Calculated properties

Calculations on the N_P defect (site 1 of 2) in In6P2As3Sb [P3m1, No. 156] (1 in 6) with HSE (remark: doubtful: it includes the strain energy of another functional's geometry) yield a substitution energy of 1.95 eV. Calculations on the Li_Al defect (site 1 of 2) in D022 Al3Ta [I4/mmm, No. 139] (1 in 27) with HSEsol yield a density of states within about 0.4 eV of the Fermi level of 0.195 states/eV per atom. With HSE12s, we obtain for Zn substituting for Al in TiMo5Al2 [P-4m2] (12.5% Zn) a density of states within about 0.4 eV of the Fermi level of 0.489 states/eV per atom. With HSE, we obtain for a neutral S vacancy (site 2 of 4) in ZrWMo2S8 [P-6m2] (36-atom cell) a density of states within about 0.4 eV of the Fermi level of 0.109 states/eV per atom. With HSE, we obtain for a (010)-oriented ScY2LaO6 surface [Cm, No. 8] (5.6 Å film) a calculated smallest direct gap of 3.822 eV. With GGA-PBEsol, we obtain for a (110)-oriented GaV2Ti2S8 surface [Imm2, No. 44] (9.7 Å film) a net magnetic moment of 0.06 μB/atom. Calculations on a (11-20)-oriented AlPtLa2 surface [R3m, No. 160] (9.1 Å film) with r²SCAN+rVV10 yield a work function of 3.35 eV. With AM05, we obtain for ordered BaSe0.25Te0.75 [Cmmm, No. 65] a bulk modulus of 33 GPa. Calculations on RhSn [P-3m1] with r²SCAN yield a density of states within about 0.4 eV of the Fermi level of 0.400 states/eV per atom. With r²SCAN+D3(BJ), we obtain for RhAsS [P213, No. 198] a volume of 16.1 Å³/atom. With HSE, we obtain for a (010)-oriented AlIn2P3 surface [Cmc21, No. 36] (10.5 Å film) a mean distance to the nearest neighbour of 2.435 Å, a distance between the film's outermost nuclei of 8.800 Å and a shortest distance between two atoms of 2.389 Å. Calculations on the neutral Ga_Zn defect (site 1 of 3) in Ga3Zn4Sr2Ge [C222, No. 21] (30-atom cell) with r²SCAN yield a mean outward shift of the defect site's first shell of neighbours of 0.022 Å and a largest shift of a host atom of 0.040 Å.